Computed values

RPBE//rev-vdW-DF2 run on O-transfer step from adsorbed CH3C(O)CHC(CH2)O to the Mo(321) surface, CH3C(O)CHC(CH2)O* → CH3CCHC(CH2)O* + O* finished: E_TS − E_IS, with the adsorbed reactant as initial state = 1.15 eV
r²SCAN+rVV10//rev-vdW-DF2 run on O-transfer step from adsorbed CCO to the Ru(0001) surface, CCO* → C2* + O* (remark: the same calculation in rev-vdW-DF2 missed its lab check) finished: E_TS − E_IS, with the adsorbed reactant as initial state = 1.96 eV